## YCl3 + (CH3)2NNH2 → Y(CH3N(CH3)NH)Cl2 + HCl (protonolysis, gas phase)
collision-limit rate theory on ωB97M-V//ωB97X-D3(BJ) results
remark: this method missed its lab check on rates; no saddle was found, and the real rate may be far lower; the pair may be trapped as a complex
log10 per-collision reaction probability (upper bound, 100 °C, high-pressure limit): -6.6
log10 per-collision reaction probability (upper bound, 200 °C, high-pressure limit): -5.5
log10 per-collision reaction probability (upper bound, 300 °C, high-pressure limit): -4.7
log10 per-collision reaction probability (upper bound, 400 °C, high-pressure limit): -4.2

## clean Mo(100) surface after addition of 7.6 F/nm², recoil ejection of F from the surface, F sitting 0.01 Å below the top atom, 2-fold coordinated to substrate Mo, one run after a 6.058 eV kick straight out along the normal, lateral cell area 0.79 nm², 0 K
r²SCAN molecular dynamics results
remark: the fragment may still share charge with the slab where its flight was stopped
normal component of the F kinetic energy after 7.08 fs: 5.01 eV
normal component of the F kinetic energy after 15.23 fs: 3.46 eV
normal component of the F kinetic energy after 23.38 fs: 2.43 eV
normal component of the F kinetic energy after 35.24 fs: 1.56 eV

## amorphous indium-gallium oxide (2:1 In:Ga), O atom (neighbours In at 2.07 Å (which has 5 O), In at 2.08 Å (5 O), In at 2.11 Å (6 O)), quenched structure 6, no defects, broadening of 1 eV, energy axis shifted so the ZnO peak matches experiment
r²SCAN with half a core hole results
remark: such values missed their lab check; a learned potential made the glass
O K-edge onset energy (σ = 0.25 Mb): 531.15 eV
center of mass of the O K-edge XAS spectrum between 528 and 548 eV: 538.54 eV
energy of the 1st of 4 peaks in the oxygen K-edge X-ray absorption spectrum: 533.1 eV
hν at the 2nd of 4 O K-edge absorption maxima: 538.3 eV
O K-edge photoabsorption peak location (no. 3 of 4): 543.9 eV
energy of the 4th of 4 peaks in the oxygen K-edge X-ray absorption spectrum: 546.9 eV

## gas-phase reaction Al(SiH3)Cl2 → AlCl2 + SiH3
a collision-limit estimate on CCSD(T)//PBE0-D3(BJ) results
remark: not checked against measurements
common logarithm of an upper bound on the high-pressure-limit rate constant in s⁻¹ at 200 °C: -14.7
common logarithm of an upper bound on the high-pressure-limit rate constant in s⁻¹ at 300 °C: -9.0
common logarithm of an upper bound on the high-pressure-limit rate constant in s⁻¹ at 400 °C: -5.1

## CoCp(CO)2 adsorbed on bare TiN(100), molecularly adsorbed at 0.86 per nm²
r²SCAN+rVV10 results
remark: this method missed its lab check; partly dissociated, with a bond stretched by over 18%
binding energy to the surface (negative if bound): -2.20 eV

## crystalline AlP (F-43m) containing 6.25 Be_Al impurities per hundred Al sites (1.5×10²¹ cm⁻³), periodic charge-neutral doping, pristine r2SCAN lattice constants, SOC not included
HSE06 on r²SCAN geometries results
remark: not checked against measurements
depth of the Fermi level below the VBM: 0.214 eV
depth of EF below the CB edge: 2.458 eV

## β-Si3N4, P-Ti pair (P_Si–Ti_Si), charge 0, spin 1/2, about C1 symmetry, nucleus: Ti with 4 N at 1.91 to 1.98 Å, part of the defect and with the most spin
DD-PBE0 on HSE06 geometries results
remark: transition-metal guests' couplings missed their lab check; the orbital term is left out, and may be large
axial component of the ⁴⁷Ti hyperfine tensor, (A∥ − a_iso)/2: -14.2 MHz

## single W atom adsorbed on Au(111) at a biaxial strain of −3%
transition-state theory on r²SCAN+rVV10 results
remark: not checked against measurements; a lower site may have been missed; the adatom is metastable, as it's lower once it enters or rearranges the surface; only a scale, as the barrier is under 3 kT
jump rate per path along the easiest diffusion direction at 25 °C: 1.5e+11 s⁻¹
jump rate per path along the easiest diffusion direction at 100 °C: 2.5e+11 s⁻¹
jump rate per path along the easiest diffusion direction at 250 °C: 4.4e+11 s⁻¹
jump rate per path along the easiest diffusion direction at 400 °C: 6e+11 s⁻¹